Computed values

crystal, space group, functional, result, observed
Ag2CaSe2, "P-3m1, no. 164", rev-vdW-DF2, density 6.00 g/cm³; energy above competing phases 28 meV/atom, -
rock-salt NY, "Fm-3m, no. 225", r2SCAN meta-GGA, density 5.82 g/cm³; energy above competing phases -335 meV/atom; cohesive energy 6.42 eV/atom, "density = 5.9 g/cm³ (cubic, theoretical (fully dense) density), cohesive energy = 1197 kJ/mol (heats of formation)"
HfN2Zr, "R-3m, no. 166", r2SCAN meta-GGA, density 10.44 g/cm³; energy above competing phases 50 meV/atom; cohesive energy 7.33 eV/atom; states at Fermi level 0.31 per eV per atom, -
Sc5SiTe5, "C2/m, no. 12", DFT (PBEsol), density 5.32 g/cm³; energy above competing phases 49 meV/atom; states at Fermi level 0.26 per eV per atom, -